compound; space group; theory; remark; formation enthalpy [eV per atom]
ZrS5; Cmcm; LDA; doubtful: it includes the strain energy of another functional's geometry; -0.87